| formula | symmetry | theory | result |
|---|---|---|---|
| LaCuOS | P4/nmm, tetragonal | GGA-PBEsol | lowest optical phonon frequency at Γ (imaginary shown as negative) 69.65 cm⁻¹; direction-averaged optical dielectric constant 7.652; polarization-averaged long-wavelength refractive index 2.766 |
| Ga4Sn3Pb | I-42m, tetragonal | GGA-PBEsol | D(E) averaged from about 0.2 eV below to about 0.2 eV above E_F 0.493 states/eV per atom |